Computed values

Q: What does GGA-PBEsol give for α-silicon nitride (-3% uniaxial strain along [1-100])?
A: The a is 7.616 Å, the lattice parameter c is 5.669 Å, the volumetric mass density is 3.210 g/cm^3, the ⟨dNN⟩ is 1.723 Å, the shortest Si–neighbor distance in the first coordination shell is 1.715 Å and the maximum distance from Si to its first-shell neighbors is 1.751 Å.
In experiments on unstrained Si3N4 (α, P31c), a = 7.818, c = 5.591 Å (single crystal, X-ray diffraction) and the density is 3.16 g/cm³ (observed density, may contain some oxygen).

Task: estimate the GGA-PBEsol result for orthorhombic Fe2PtNi in #65.
Answer: a 5.137 Å, cell length b 7.335 Å, lattice parameter c 2.612 Å, volumetric mass density 12.33 g/cm^3, ⟨dNN⟩ 2.568 Å and shortest Fe–neighbor distance in the first coordination shell 2.568 Å

Q: What does GGA-PBE give for orthorhombic PdNiGeSi in #26 (+1% biaxial strain in the (001) plane)?
A: The a is 3.483 Å, the cell length b is 6.125 Å, the lattice parameter c is 5.452 Å, the volumetric mass density is 7.591 g/cm^3, the ⟨dNN⟩ is 2.381 Å and the shortest Ni–neighbor distance in the first coordination shell is 2.363 Å.

Task: estimate the GGA-PBEsol result for Sc2InAlO6 in R3.
Answer: a 5.236 Å, lattice parameter c 13.98 Å, volumetric mass density 4.918 g/cm^3 and ⟨dNN⟩ 1.979 Å